Calculated properties

formula	symmetry	theory	result
Sr6Ge2NS	P21/c	r2SCAN+rVV10	site moments (Ge) 0.24 μB
Fr2PuO2Cl4	C2/m	r2SCAN+U	site moments (Pu) 1.64 μB; site moments (O) -0.11 μB
CeAgTeS	R-3m	r2SCAN+rVV10	site moments (Ce) 0.99 μB
Fr2KAmCl6	Fm-3m	r2SCAN+rVV10	site moments (Am) 5.71 μB
CaCr(PO4)2	P-3	r2SCAN+U	site moments (Cr) 1.77 μB
Sr2CuGe	P21/m	DFT-r2SCAN	site moments (Ge) 0.03 μB
ordered Ba0.5Sr0.5	P-6m2	DFT-r2SCAN	site moments (Ba) -0.06 μB
RaGdMn2O5	P4/mmm	r2SCAN+U	site moments (Gd) 6.90 μB
Ba4AgF10	R-3m	DFT-r2SCAN	site moments (Ag) 0.57 μB
LaHg2	P6/mmm	DFT-r2SCAN	site moments (La) 0.12 μB
Na2Ca3PaSe6	C2/m	r2SCAN+rVV10	site moments (Pa) 0.98 μB
Li2SrPuCl8	P-1	r2SCAN+U	site moments (Pu) 3.85 μB
LiTl2UCl6	P21/c	r2SCAN+U	site moments (U) 2.71 μB
Ni5Pt2	C2/c	DFT-r2SCAN	site moments (Pt) 0.35 μB
Cs3PaPu3Se8	R-3m	r2SCAN+rVV10	site moments (Pa) 0.92 μB; site moments (Pu) 4.85 μB
MnPd14Bi	P4/mmm	DFT-r2SCAN	site moments (Mn) 4.26 μB
U2Np3ScP6	C2/m	DFT-r2SCAN	site moments (U) 2.19 μB; site moments (Sc) 0.05 μB
C26H20FeN10O4S2	P-1	r2SCAN+rVV10	site moments (Fe) 3.46 μB
V2Pd8Ag	C2/m	DFT-r2SCAN	site moments (V) 1.57 μB
Na4Np3PuS8	R-3m	DFT-r2SCAN	site moments (Np) 3.65 μB; site moments (Pu) 4.80 μB
LaY5Mg6	Cmmm	DFT-r2SCAN	site moments (La) -0.09 μB
VMoCo6	P4/mmm	DFT-r2SCAN	site moments (V) -0.86 μB; site moments (Mo) -0.36 μB
Cs2Pu2Cl7	Cmmm	r2SCAN+U	site moments (Pu) 5.18 μB
NbRhSb	F-43m	DFT-r2SCAN	site moments (Nb) 0.69 μB; site moments (Rh) 0.05 μB